Task: estimate the HSE06 ΔSCF result for an O atom (bonded to 2 Al at 1.85 to 1.91 Å and 2 Hf at 2.16 to 2.24 Å; 0.2 Å into the amorphous HfO2 from the interface) in a stack of amorphous HfO2/amorphous Al2O3 heterostructure (remark: atoms' shifts narrowly missed their lab check; one small model of the interface).
Answer: ΔEB(O 1s) referenced to the average line position inside the a-HfO2 layer 1.34 eV

Task: estimate the B2GP-PLYP-D3(BJ)//ωB97X-D3(BJ) result for the gas-phase ion-pair dissociation e⁻ + SbFBr2 → SbFBr⁺ + Br⁻ + e⁻ (remark: not checked against measurements).
Answer: thermochemical threshold Eth(0 K) 7.93 eV